First-principles data

Task: estimate the PBEsol+DMFT result for the Ir-Mn-Ag compound IrMn3Ag2 [Pm, No. 6] ((001) in-plane biaxial strain of -1%).
Answer: largest local d moment surviving at long times in the paramagnet 3.685 Bohr magnetons and maximum short-time (τ = 0) d-shell moment 3.814 Bohr magnetons

Q: What does PBEsol+DMFT give for titanium selenide (Ti2Se3) [P2_1/m, No. 11]?
A: The largest local d moment surviving at long times in the paramagnet is 0.243 Bohr magnetons, the maximum short-time (τ = 0) d-shell moment is 1.586 Bohr magnetons and the ratio of the quasiparticle effective mass to the band mass is 1.286.

Q: What does PBEsol+DMFT give for MnFe5GeGa [Amm2, No. 38] (+1.5% [010] uniaxial strain, lateral dimensions fixed)?
A: The largest local d moment surviving at long times in the paramagnet is 2.254 Bohr magnetons and the maximum short-time (τ = 0) d-shell moment is 2.819 Bohr magnetons.

Q: What does PBEsol+DMFT give for palladium zinc oxide (Pd4ZnO8) [R-3m, No. 166]?
A: The largest local d moment surviving at long times in the paramagnet is 1.654 Bohr magnetons and the maximum short-time (τ = 0) d-shell moment is 1.743 Bohr magnetons.

Q: What does PBEsol+DMFT give for strontium manganese phosphide (SrMnP2) [I4/mmm, No. 139] (at a pressure of 1.5 GPa)?
A: The largest local d moment surviving at long times in the paramagnet is 1.732 Bohr magnetons and the maximum short-time (τ = 0) d-shell moment is 2.512 Bohr magnetons.

Task: estimate the PBEsol+DMFT result for the Ru-Pt-Al compound RuPtAl2 [P4/mmm, No. 123].
Answer: largest local d moment surviving at long times in the paramagnet 0.023 Bohr magnetons, maximum short-time (τ = 0) d-shell moment 1.361 Bohr magnetons and ratio of the quasiparticle effective mass to the band mass 1.061

Q: What does PBEsol+DMFT give for lithium manganese arsenide (LiMnAs) [P4/nmm, No. 129] (lattice fixed to that of CrMnAs)?
A: The largest local d moment surviving at long times in the paramagnet is 3.163 Bohr magnetons and the maximum short-time (τ = 0) d-shell moment is 3.392 Bohr magnetons.

Task: estimate the PBEsol+DMFT result for calcium manganese antimonide (CaMn2Sb2) [P-3m1, No. 164] (lattice fixed to that of CaMn2Bi2).
Answer: largest local d moment surviving at long times in the paramagnet 3.966 Bohr magnetons and maximum short-time (τ = 0) d-shell moment 4.048 Bohr magnetons

Q: What does PBEsol+DMFT give for Na2CuSbS4 [Amm2, No. 38] ((001) in-plane biaxial strain of +1.5%)?
A: The largest local d moment surviving at long times in the paramagnet is 0.062 Bohr magnetons, the maximum short-time (τ = 0) d-shell moment is 0.412 Bohr magnetons and the ratio of the quasiparticle effective mass to the band mass is 1.019.

Q: What does PBEsol+DMFT give for RhSb3Se3S5 [Cm, No. 8]?
A: The largest local d moment surviving at long times in the paramagnet is 0.043 Bohr magnetons, the maximum short-time (τ = 0) d-shell moment is 1.206 Bohr magnetons and the ratio of the quasiparticle effective mass to the band mass is 1.008.

Task: estimate the PBEsol+DMFT result for the Co-Al-Sn compound Co2AlSn2 [P-3m1, No. 164].
Answer: largest local d moment surviving at long times in the paramagnet 0.074 Bohr magnetons, maximum short-time (τ = 0) d-shell moment 1.322 Bohr magnetons and ratio of the quasiparticle effective mass to the band mass 1.286

Task: estimate the PBEsol+DMFT result for barium chromium sulfide (BaCrS2) [P4/nmm, No. 129] ((001) in-plane biaxial strain of +3%).
Answer: largest local d moment surviving at long times in the paramagnet 3.800 Bohr magnetons and maximum short-time (τ = 0) d-shell moment 3.944 Bohr magnetons